With r2SCAN+D3(BJ), we obtain for ordered InTe<sub>0.5</sub>Se<sub>0.5</sub> (space group Cm, No. 8) a lattice constant a of 17.65 Å, a lattice constant b of 4.178 Å, a cell parameter along the c axis of 13.03 Å, a calculated density of 5.494 g/cm3, a mean nearest-neighbour distance of 2.710 Å and a cell angle beta (conventional cell) of 124.6 deg.